DFT results

* yttrium oxide bromide (R-3m, #166): M08-SO calculated band-gap energy 6.63 eV
* CoCuAl4 (R-3m, #166), lattice parameters set to PtCuAl4 values: DFT-HSE06 calculated band-gap energy 0.00 eV
* tetragonal BaO2 (I4/mmm), -3% biaxial strain in the (110) plane: HSEsol calculated band-gap energy 3.56 eV
* delafossite YCuO2 (R-3m, #166), -1% uniaxial strain parallel to [11-20]: DFT-HSE06 calculated band-gap energy 3.89 eV [lab value: unstrained YCuO2 (phase not stated): optical gap 3.5 eV]
* ordered PtS0.6SeTe0.4 (P3m1, #156), at a pressure of 6 GPa: HSE06+D3(BJ) calculated band-gap energy 0.00 eV
* Zr2Si2TeSe (P4mm), +2% biaxial strain in the (110) plane: DFT (LDA) calculated band-gap energy 0.00 eV
* Ni5Ag (P4/mmm): PBEsol+DMFT calculated band-gap energy 0.00 eV
* lead monoselenide (I4/mmm, #139): DFT-r2SCAN calculated band-gap energy 0.61 eV [lab value: PbSe (halite, Fm-3m): band gap 0.27 eV]
* InBiO4 (Cmmm), -0.75% biaxial strain in the (001) plane: DFT-HSE06 calculated band-gap energy 1.00 eV
* ordered Zr0.5Ti0.5TaSi (Cm, #8): DFT-HSE06 calculated band-gap energy 0.00 eV
* TiTaCr4 (F-43m, #216), biaxially strained by -1% in the (110) plane: DFT-HSE06 calculated band-gap energy 0.00 eV
* Cu2Zn3 (P-3m1, #164), lattice parameters set to Cu2Al3 values: rMS-RPBEl calculated band-gap energy 0.00 eV
* ordered Ga0.5Al0.5N (Pmn2_1, #31), biaxially strained by -4.5% in the (001) plane: DFT-r2SCAN calculated band-gap energy 3.53 eV
* Al2SnSe (I-42d, #122): DFT-HSE06 calculated band-gap energy 1.59 eV
* ZnCd3S4 (I-42m): SCAN calculated band-gap energy 1.63 eV
* YScAlN3 (P3m1, #156), -0.8% uniaxial strain parallel to [1-100]: DFT-HSE06 calculated band-gap energy 1.33 eV